Al2NP (space group No. 156), Ge dopant on a P site (GeP), 1/9 substitution | GGA-PBEsol | substitution energy: 2.06 eV
Na2LiSn (space group No. 194) | GGA-PBE | calculated band gap: 0.00 eV
ordered Ta0.5Nb0.5C (space group No. 164) | GGA-PBEsol | lattice constant a: 3.110 Å | lattice constant c: 5.523 Å | density: 10.69 g/cm³ | mean distance to the nearest neighbour: 2.258 Å | shortest distance between two atoms: 2.250 Å
ordered Sn0.1Si0.4Ge0.5 (space group No. 8), neutral Sn antisite on the Ge site (SnGe) (site 4 of 5), 30-site supercell | GFN1-xTB (tight binding) | calculated widest gap near the Fermi level: 0.299 eV | calculated gap between filled and empty levels: 0.299 eV
3R-MoSe2, 2D form, 2 monolayers | PBE+D3(BJ) | cleavage energy: 0.58 J/m²
(010)-oriented PtGe2 surface (space group No. 58), 6.3 Å thick film | GGA-PBE | calculated band gap: 0.00 eV; vs experiment: bulk PtGe2 (Pnnm): band gap = 0 eV (metallic, no gap)
NaCdO2 (space group No. 166), Mn dopant on a Cd site (MnCd), x_Mn = 14.3% | GGA-PBEsol | lattice constant a: 3.270 Å | lattice constant c: 16.18 Å | mean distance from the doped site to its 6 nearest neighbours: 1.871 Å | change in volume per atom: -2.738 %
Bi2InSbS2Te4, Mg substituting for Bi (site 2 of 2) in a sheet, 1 in 4 | r2SCAN+rVV10 (remark: doubtful) | work function: 5.80 eV
FeCoAs2 (space group Pmn21) | GGA-PBEsol (remark: without LO-TO splitting) | highest zone-center phonon: 337 cm⁻¹
ordered In0.75Ga0.25Te0.25Se0.75 (space group No. 156) | r2SCAN+D3(BJ) | formation energy: -0.57 eV per atom
ordered AlIn0.5Ga0.5O3 (space group No. 164), neutral native O interstitial (O_i), 30-site supercell | HSE06@PBE | calculated widest gap near the Fermi level: 4.189 eV | calculated gap between filled and empty levels: 4.189 eV
Ag2CuSn (space group P21/m), (010) surface, 4.6 Å film | RPBE | work function: 4.12 eV
FeAlF5 (space group Immm), (100) surface, 7.2 Å film | GGA-PBEsol | ionization energy: 4.44 eV
WTeS (space group No. 12), 2D form, 1 ML | HSE06@PBE | electron affinity: 3.13 eV
ordered Mg0.5Zn0.5O (space group No. 123) | PBE+D3(BJ) (remark: doubtful: it includes the strain energy of another functional's geometry) | energy of mixing from MgO and ZnO in the Fm-3m structure: -4.479 meV/atom
(100)-oriented HfSiO4 surface (space group No. 31), 7.5 Å thick film | HSE06@PBE | calculated smallest direct gap: 5.157 eV